monoclinic PdTeSe4 (space group C2/m, no. 12) by rVV10 -> electronic density of states near the Fermi level (within about 0.2 eV) 0.299 states/eV per atom
rhombohedral beryllium cadmium zinc selenide BeCdZn2Se4 (space group R3m, no. 160) by MS-PBEl -> E_f -0.6 eV per atom
monoclinic Al2TeS2 (space group Cc, no. 9) by DFT-LDA -> E_f -0.9 eV per atom
Mn2Fe2Ni (space group I4mm), +1% uniaxial strain along [001] by r2SCAN meta-GGA -> cell volume per atom 13 Å³/atom